According to MVS, a sheet of Ni2AsSe2 has a density of states within about 0.2 eV of the Fermi energy of 0.450 states/eV per atom.
At the SG4 level, an atomically thin sheet of HfBiTe (2L, parallel, top-layer Te over bottom-layer Hf) shows a density of states within about 0.2 eV of the Fermi energy of 0.470 states/eV per atom.
According to rVV10, an atomically thin sheet of Ti$_2$PSe$_2$ (2L, parallel, top-layer Se over bottom-layer Ti) has a density of states within about 0.2 eV of the Fermi energy of 0.426 states/eV per atom and an interlayer binding energy of the bilayer of 0.439 J/m2.
At the r2SCAN+D3(BJ) level, an atomically thin sheet of TaS$_2$ (parallel-stacked bilayer, S on top of S) shows a density of states within about 0.2 eV of the Fermi energy of 0.760 states/eV per atom and an interlayer binding energy of the bilayer of 0.288 J/m2.
According to r2SCAN+rVV10, an atomically thin sheet of PbSnSe$_2$ (double layer, 180° relative rotation, Pb over a deeper Se site) has a density of states within about 0.2 eV of the Fermi energy of 0.276 states/eV per atom and an interlayer binding energy of the bilayer of 0.517 J/m2.
According to rMS-RPBEl, an atomically thin sheet of Ni$_3$GaTe$_2$ (double layer, interlayer rotation 180°, Te at the Ni top site) has a density of states within about 0.2 eV of the Fermi energy of 0.578 states/eV per atom.
According to HSE03, an atomically thin sheet of MnSeTe (parallel-stacked bilayer, Se on top of Se) has a density of states within about 0.2 eV of the Fermi energy of 0.344 states/eV per atom, a spin polarization near E$_F$ of 74.75 % and a largest on-site spin moment of 3.891 Bohr magnetons.
At the r2SCAN+rVV10+SOC level, a sheet of Mn2SSe2 shows a density of states within about 0.2 eV of the Fermi energy of 0.279 states/eV per atom, a largest on-site spin moment of 3.994 Bohr magnetons and a magnitude of the largest atomic orbital magnetic moment of 0.014 Bohr magnetons.
According to DFT-LDA, an atomically thin sheet of TaSe$_2$ (bilayer, parallel stacking, Se above subsurface Se) has a density of states within about 0.2 eV of the Fermi energy of 0.577 states/eV per atom.